Crystal & Symmetry & Case & Method & Remark & Result & measured \\
\hline
orthorhombic Ag7 Co1 & Fmmm, #69 & - & HSE06 & - & electronic density of states near the Fermi level (within about 0.4 eV) 0.254 states/eV per atom; largest local magnetic moment (spin contribution) 2.071 μ_B & - \\
rhombohedral Bi1 F6 Ga1 & R-3, #148 & -1% biaxial strain in the (11-20) plane & r²SCAN & - & cell volume per atom 14.3 Å³/atom & - \\
tetragonal Ga1 Ge1 Mn1 & P4/nmm, #129 & -3.6% biaxial strain in the (100) plane & HSE06 & doubtful & lowest zone-centre optic mode frequency (negative when imaginary) 75.57 1/cm & - \\
trigonal N3 Nb1 Ti1 Zr1 & P3m1, #156 & - & vdW-DF3-opt1 & - & calculated band gap 0.00 eV & - \\
rhombohedral As1 La2 Se1 & R-3m, #166 & - & HSE06 & - & calculated band gap 0.00 eV & - \\
hexagonal Mg3 Si2 Y3 Zn1 & P-62m, #189 & - & PET-OMat-S (machine-learned potential) & - & cell volume per atom 21.7 Å³/atom & - \\
monoclinic In1 O4 W1 & P21/c, #14 & -2.4% uniaxial strain along [100] & r²SCAN & without LO-TO splitting & highest optical phonon frequency at Γ 751 1/cm & - \\
hexagonal Ni5 Pt1 & P-6m2, #187 & - & OFR2 & - & cell volume per atom 11.5 Å³/atom & - \\
triclinic Br4 Cl2 In1 Li1 Na2 & P1, #1 & - & PBEsol & - & electron effective mass 0.64 m₀ & - \\
trigonal C1 Ge1 Sn6 & P3m1, #156 & -1.2% biaxial strain in the (0001) plane & PBEsol & - & lowest zone-centre optic mode frequency (negative when imaginary) 19.40 1/cm & - \\
orthorhombic Br2 Li5 N1 & Immm, #71 & +3.38% shear strain between [010] and [100] & LDA & without LO-TO splitting & highest optical phonon frequency at Γ 695 1/cm & - \\
Mg3Cd2HgS6 & P3m1 & - & r²SCAN & - & lowest zone-centre optic mode frequency (negative when imaginary) 24.24 1/cm & - \\
L12 Ni3Sn & Pm-3m, #221 & +1.6% uniaxial strain along [001], other dimensions held & PET-OMAD-S (machine-learned potential) & - & ΔE vs. the undeformed cell 2.483 meV atom⁻¹; uniaxial tensile stress (negative in compression) 4.021 GPa & - \\
monoclinic Al1 Ga1 In2 Se4 & C2, #5 & +4.5% biaxial strain in the (001) plane, other dimensions held & PBEsol & - & ΔE vs. the undeformed cell 18.14 meV atom⁻¹; avg. in-plane stress (+ = tension) 2.155 GPa & - \\
PbGeSi4 & P3m1 & - & HSE06 & - & lowest zone-centre optic mode frequency (negative when imaginary) 30.55 1/cm & - \\
rhombohedral Cd1 Se1 Te1 Zn1 & R3m, #160 & - & vdW-DF-C09 & without LO-TO splitting & highest optical phonon frequency at Γ 187 1/cm & - \\
tetragonal N3 O4 Si2 Y3 & I-4m2, #119 & - & PBEsol & - & calculated band gap 1.55 eV & - \\
tetragonal In1 N4 Sc2 Y1 & I4/mmm, #139 & +1% uniaxial strain along [110] & r²SCAN & - & ⟨ε⊥⟩ -0.215 % & - \\
cubic Li1 Na1 O4 Se1 & F-43m, #216 & - & WC & - & calculated Eg (direct) 3.535 eV & - \\
monoclinic K3 S1 Sc3 Se2 Te3 & Cm, #8 & - & optB88-vdW & - & reciprocal of the direction-averaged inverse hole effective mass 0.331 m₀; energy of mixing ΔE_mix (reference states: KScSeTe and KScSTe, both in space group R3m) 0.866 meV atom⁻¹ & - \\
InAsO4 & Cmcm & - & r²SCAN & - & E_form -1.62 eV atom⁻¹ & InAsO4 (phase not stated): formation enthalpy -233.8 kcal/mol (298 K) \\
rhombohedral As1 Ga4 N2 P1 & R3m, #160 & on the lattice of Al4N2PAs & r²SCAN & - & average nearest-neighbour interatomic distance 2.056 Å; first-shell ⟨d⟩ at the Ga site 2.047 Å & - \\
cubic Co1 In4 Ni3 & Im-3m, #229 & - & PBEsol & - & magnetic moment 0.14 μ_B/atom & - \\
trigonal Cd2 Hg1 Se4 Zn1 & P3m1, #156 & - & Stillinger-Weber (force field) & without LO-TO splitting & highest optical phonon frequency at Γ 312 1/cm & - \\
orthorhombic Al5 As3 N2 & Imm2, #44 & - & PBEsol & - & E_form -0.61 eV atom⁻¹ & - \\
cubic antiperovskite Mg3NAs & - & - & PBEsol & - & calculated band gap 1.48 eV & - \\
trigonal Ba2 H2 S1 & P-3m1, #164 & - & PBEsol & - & total (electronic + ionic) dielectric constant 10.8 & - \\
SrMgZn & P4/nmm & - & PET-OMat-S (machine-learned potential) & - & C44 17.60 GPa; ν_VRH 0.290; polycrystalline longitudinal sound velocity 3.499 km/s; isotropic aggregate VS 1.902 km/s; elastic-constant Debye temperature TD 206.3 K & - \\
rhombohedral Cd3 Mg2 S4 Se1 & R3m, #160 & -0.75% biaxial strain in the (10-10) plane & r²SCAN & - & ΔE vs. the undeformed cell 0.708 meV atom⁻¹; avg. in-plane stress (+ = tension) -0.608 GPa & - \\
rhombohedral Ca2 S1 Se1 & R3m, #160 & - & LDA & - & calculated Eg (direct) 2.751 eV & - \\
orthorhombic Br2 Cl1 Cs3 & Cmcm, #63 & - & mBEEF & - & electron effective mass 0.44 m₀ & - \\
monoclinic yttrium niobate & P2/c, #13 & - & SOGGA & - & reciprocal of the direction-averaged inverse hole effective mass 1.733 m₀ & - \\